{"compound": "amorphous In2O3", "system": "In atom (neighbours O at 2.06, 2.08, 2.11 and 2.16 Å; nearest metal In at 3.32 Å; 4.98 Å from the defect) at an O vacancy (charge +1; the missing O was bonded to 4 In; nearest metals In at 2.0 Å, In at 2.2 Å, In at 2.3 Å, In at 2.7 Å and In at 3.4 Å)", "method": "r2SCAN meta-GGA", "remark": "not checked against measurements; a learned potential made the glass; it may ionize in a larger cell; this method's Ga and In couplings were 30 to 70% too small in two measured radicals; the isotropic part lacks core polarization; this form is never the stable one in HSE06", "isotropic ¹¹⁵In hyperfine coupling [MHz]": 151, "principal ¹¹⁵In hyperfine value (smallest in size) [MHz]": 149, "principal ¹¹⁵In hyperfine value (middle in size) [MHz]": 149, "principal ¹¹⁵In hyperfine value (largest in size) [MHz]": 155}
{"compound": "a-InGaZnO4 (cooling rate 270 K/ps)", "system": "In atom (neighbours O at 2.02, 2.12, 2.12, 2.20 and 2.43 Å; nearest metal In at 3.02 Å; 5.57 Å from the defect) at an O vacancy holding one H (charge 0; as H on metal; the missing O was bonded to 1 In, 1 Ga and 1 Zn; nearest metals Zn at 1.4 Å, Ga at 2.0 Å, In at 3.0 Å, In at 3.2 Å and Ga at 3.3 Å)", "method": "HSE06 on r2SCAN geometries", "remark": "not checked against measurements; a learned potential made the glass; it may ionize in a larger cell; this method's Ga and In couplings were 30 to 70% too small in two measured radicals; the isotropic part lacks core polarization; this form is never the stable one in HSE06", "isotropic ¹¹⁵In hyperfine coupling [MHz]": 59.0, "principal ¹¹⁵In hyperfine value (smallest in size) [MHz]": 57.9, "principal ¹¹⁵In hyperfine value (middle in size) [MHz]": 58.1, "principal ¹¹⁵In hyperfine value (largest in size) [MHz]": 61.0}